Computed values

According to DFT-LDA, rhombohedral ordered In0.5Ga0.5S0.5Se0.5 (R3m) has a harmonic mean of the directional hole effective masses of 0.221 m0.
At the LAK level, hexagonal CaAuGe (P-62m) shows a theoretical band gap Eg of 0.00 eV.
At the LAK level, SrHfP2 (R-3m) (at 1 GPa) shows a N(E) within ~0.2 eV of EF of 0.081 states/eV per atom.
At the GGA-PBE level, orthorhombic ordered In0.5Al0.5As0.75P0.25 (Amm2) shows a cell volume per atom of 25.6 Å³ per atom.
According to DFT-LDA, trigonal Ge2SbAsSe5 (P3m1) (remark: doubtful: it includes the strain energy of another functional's geometry) has a formation energy from the elements of -0.19 eV/atom.
At the BLYP level, AlB2-type VB2 (P6/mmm) (-1% biaxial strain in the (0001) plane) (remark: without LO-TO splitting) shows a highest-frequency Γ mode without LO–TO splitting of 910 cm⁻¹.
At the MACE-MPA-0+D3(BJ) (machine-learned potential) level, monoclinic AlScHf2O7 (C2) shows a cell volume per atom of 12.5 Å³ per atom.
According to GGA-PBE, Al6Se7 (P21/m) (on the lattice of In6Se7) has a conduction-band effective mass of 0.36 m0.
At the GFN1-xTB (tight binding) level, monoclinic WZrS4 (C2/m) (at 3 GPa) (remark: doubtful: it relaxed to a cell whose proportions differ from the given one's by over 8%) shows a cell volume per atom of 18.1 Å³ per atom.
At the Tersoff (force field) level, monoclinic ordered Ge0.3125Si0.6875 (Pm) (-1% biaxial strain in the (010) plane) shows a strain energy per atom of 2.437 meV/atom and an average in-plane stress (σxx + σyy)/2 (tensile > 0) of -1.912 GPa.
According to GGA-PBEsol, monoclinic W2Mo5CrN8 (Pm) has a smallest first-neighbour distance of molybdenum of 2.097 Å and a maximum first-shell bond length around molybdenum of 2.213 Å.
According to GGA-PBEsol, orthorhombic ordered Rb0.5Na0.5LiCl3 (Pmm2) (at 3 GPa) has a cell volume per atom of 20.5 Å³ per atom.